AlCrF6 in R-3
functional: r²SCAN+U
calculated least direct gap: 3.86 eV

Na3LiBe2F8 in P21/c
functional: HSE06
calculated least direct gap: 9.59 eV

As4 Si1 Sn1 Zn2 in I-4
functional: HSE06
calculated least direct gap: 1.35 eV
calculated band gap with spin-orbit coupling: 1.23 eV
density: 5.09 g/cm³
energy above competing phases: 7 meV/atom

Cs2Te2S in Pnma
functional: r2SCAN
calculated least direct gap: 1.32 eV

Cu2 Ta1 Te4 Tl1 in C2
functional: HSE06
calculated least direct gap: 1.61 eV

Hg1 Te3 Zn2 in Imm2
functional: HSE06
calculated least direct gap: 1.28 eV
density: 6.39 g/cm³
energy above competing phases: 6 meV/atom

Sc2(CN2)3 in R-3c
functional: HSE06
calculated least direct gap: 4.71 eV

Ag2 Be1 Si1 Te4 in I-42m
functional: HSE06+D3
calculated least direct gap: 1.03 eV
density: 5.94 g/cm³

ZnAl2SnP4 in I-4
functional: HSE06
calculated least direct gap: 2.18 eV
calculated band gap with spin-orbit coupling: 2.02 eV

O1 Sb2 Se2 in C2/m
functional: HSE06
calculated least direct gap: 1.54 eV

Hg1 O5 Si2 in P2<sub>1</sub>/c
functional: r2SCAN
calculated least direct gap: 4.00 eV

Mg3MoN4 in P-43m
functional: HSE06
calculated least direct gap: 3.92 eV
calculated band gap with spin-orbit coupling: 3.60 eV

Hg1 Pd1 Pt2 S4 in P4<sub>2</sub>/mmc
functional: HSE06
calculated least direct gap: 1.35 eV

SnB2O5 in P21/c
functional: HSE06
calculated least direct gap: 3.93 eV
density: 5.43 g/cm³

LiSrGaAl2N4 in P42/m
functional: HSE06
calculated least direct gap: 4.27 eV
calculated band gap with spin-orbit coupling: 4.08 eV

CuFeSe2 in P-42m
functional: HSE06
calculated least direct gap: 1.60 eV